[DFT-r2SCAN] tetragonal Nb4NiSn2Si (I4/mcm, #140): vF (rms) = 2.36 10⁵ m/s
[DFT (LDA)] rhombohedral Tc3C (R-3m, #166): TDDFT absorption depth at 30.4 nm = 12.8 nm, TDDFT absorption depth at 58.4 nm = 4.5 nm, TDDFT reflectance at 30.4 nm = 0.91 %, TDDFT reflectance at 58.4 nm = 38.2 %
[DFT-r2SCAN] hexagonal SrAlSi (P-6m2, #187): E_form = -0.47 eV atom⁻¹
[DFT-r2SCAN] tetragonal GaAl4GeSb4 (I-4, #82): density = 4.36 g/cm3, energy relative to the most stable decomposition products = 59 meV/atom, atomisation energy per atom = 3.28 eV atom⁻¹, total density of states (TDOS) at EF = 0.31 per eV per atom
[r2SCAN, of the electrons alone, at long wavelengths] Bi2Se3 (C2/m): birefringence Δn = 0.235, refractive index (RI) = 4.164
[DFT-r2SCAN] tetragonal LiPd2Al (P4/mmm, #123): calculated band gap = 0.00 eV
[DFT-r2SCAN] Zr3SnO8 (P2): density = 5.85 g/cm3, energy relative to the most stable decomposition products = 46 meV/atom, atomisation energy per atom = 6.82 eV atom⁻¹
[r2SCAN+rVV10] rhombohedral Sr3InRhO6 (R-3c, #167): density = 6.33 g/cm3, energy relative to the most stable decomposition products = -57 meV/atom, atomisation energy per atom = 5.30 eV atom⁻¹
[r2SCAN, for the best-conducting or the mean polarisation] tetragonal Mg2HgIn (I4/mmm, #139): lowest plasmon energy for the most conductive or the average polarisation = 10.57 eV
[PBEsol, for the best-conducting or the mean polarisation] trigonal Sc2SCl2 (P-3m1, #164), wavelength: 633, thickness: 10: lowest plasmon energy for the most conductive or the average polarisation = 2.78 eV
[DFT-r2SCAN] cubic CuZnP (F-43m, #216): E_form = -0.14 eV atom⁻¹
[r2SCAN+rVV10] cubic AcN (Fm-3m, #225): E_form = -1.35 eV atom⁻¹